Simulation summary

Within r2SCAN on r2SCAN+rVV10 geometries, a free-standing (001) film of 2 cation layers cut from polar orthorhombic (Pca21) Hf0.5Zr0.5O2 (polar axis c, Hf and Zr in alternate planes, with 2 × (O replaced by 2 F) on each face per 26 Å² cell, faces named by its polarization as cut) (remark: not checked against measurements; the film left that phase as it relaxed, and what it became depends on the search; rough, as the bare film leaves this phase) is found to have an energy change from the bare film (per O replaced by 2 F, taking up HF and giving off H2O, negative if favorable) of -2.448 eV.
a free-standing (111) slab of cubic (Fm-3m) HfO2 with 5 cation layers (H2O uptake: 2 per 44 Å² per face) was studied in r2SCAN on r2SCAN+rVV10 geometries (remark: the same calculation in r2SCAN+rVV10 missed its lab check; the film left that phase as it relaxed, and what it became depends on the search; the bare film was held to its symmetry), where its energy change from the bare film (per H2O taken up, negative if favorable) equals -1.651 eV.
a free-standing (001) film of 6 cation layers cut from polar orthorhombic (Pca21) ZrO2 (polar axis c, with 1 × (3 O replaced by 2 N) on each face per 27 Å² cell, faces named by its polarization as cut) was studied in HSE06 on r2SCAN+rVV10 geometries (remark: not checked against measurements; the film left that phase as it relaxed, and what it became depends on the search; rough, as the bare film leaves this phase), where its energy change from the bare film (per 3 O replaced by 2 N, taking up NH3 and giving off H2O, negative if favorable) equals 4.890 eV.